Simulation summary

Formula & Symmetry & System & Functional & Remark & ²⁹Si a$_{iso}$ [MHz] & Axial component b of the ²⁹Si hyperfine tensor (A∥ = a + 2b) [MHz] \\
\hline
diamond cubic Si & Fd$\bar{3}$m, #227 & substitutional Fe (FeSi), charge 0, spin 2, about Cs symmetry, nucleus: Si with 3 Si at 2.34 to 2.35 Å and 1 Fe at 2.39 Å, 2.39 Å from the atom with the most spin & HSE & the isotropic part lacks core polarization & -11.9 & -3.89 \\